r2SCAN+U+rVV10 gives triclinic MnH10C8O12 in P-1 a formation energy of -0.9 eV per atom. r2SCAN+rVV10 predicts that monoclinic GaBr in C2/m has a formation energy of -0.6 eV per atom. r2SCAN meta-GGA gives hexagonal OsNa2O4 in P-62m a formation energy of -1.5 eV per atom. r2SCAN+rVV10 predicts that CrSnSe4 in C2/m has a formation energy of -0.5 eV per atom. r2SCAN meta-GGA gives tetragonal Fe3S in I-4 a formation energy of -0.1 eV per atom. r2SCAN+rVV10 gives Mn3Sb4(N2H4)2(OH)2S8 in P-1 a formation energy of -0.5 eV per atom. r2SCAN+rVV10 gives orthorhombic EuO4N in Aem2 a formation energy of -1.6 eV per atom. r2SCAN meta-GGA predicts that orthorhombic CaB4O7 in Pmn21 has a formation energy of -2.8 eV per atom. As measured, CaB4O7 (P21/c) has a formation enthalpy of -3488 kJ/mol (298 K). r2SCAN meta-GGA predicts that monoclinic Ti5ScN4 in C2/m has a formation energy of -1.6 eV per atom. r2SCAN meta-GGA predicts that MgNb3O8 in Cm has a formation energy of -2.9 eV per atom. r2SCAN meta-GGA predicts that a random alloy of MgMo0.5Cr0.5O4 in C2/m has a formation energy of -2.4 eV per atom. r2SCAN+U gives a statistically disordered mixed crystal of Y2MoTiO7 in I41/a a formation energy of -3.3 eV per atom. r2SCAN meta-GGA predicts that Ca3BiO6 in R-3 has a formation energy of -2.3 eV per atom. r2SCAN meta-GGA predicts that a statistically disordered mixed crystal of NbxGd1−xB2 (x = 0.25) in P6/mmm has a formation energy of -0.6 eV per atom. r2SCAN+rVV10 gives 1T-PtS2 in P-3m1 a formation energy of -0.4 eV per atom. When it is measured, the formation enthalpy is -108.8 kJ/mol. r2SCAN meta-GGA predicts that a statistically disordered mixed crystal of CaZn3.7Ni1.3 in P6/mmm has a formation energy of -0.3 eV per atom. r2SCAN meta-GGA predicts that Mg2GeS4 in Pnma has a formation energy of -1.2 eV per atom. r2SCAN meta-GGA gives a statistically disordered mixed crystal of Ge1−xCx (x = 0.027) in Fd-3m a formation energy of 0.1 eV per atom. r2SCAN meta-GGA predicts that a statistically disordered mixed crystal of Cu2GeSe0.733S2.267 in Imm2 has a formation energy of -0.4 eV per atom. r2SCAN+rVV10 predicts that a statistically disordered mixed crystal of CuAl(Te1−xSx)2 (x = 0.25) in I-42d has a formation energy of -0.5 eV per atom. r2SCAN meta-GGA predicts that a statistically disordered mixed crystal of GaxIr1−xAs (x = 0.633) in F-43m has a formation energy of -0.2 eV per atom. r2SCAN meta-GGA gives a statistically disordered mixed crystal of GaxP1−xN (x = 0.633) in P63mc (remark: The cell didn't keep the structure that is given, since its atoms moved up to 2.7 Å from their sites, so its values are those of a distorted form; Its mixing energy is beyond any such alloy's, so the calculation probably failed) a formation energy of -0.3 eV per atom. r2SCAN meta-GGA gives orthorhombic In2Ba2O5 in Ima2 a formation energy of -2.3 eV per atom. r2SCAN meta-GGA predicts that a random alloy of Sc0.7Ti2.3InN in Pm-3m has a formation energy of -1.0 eV per atom.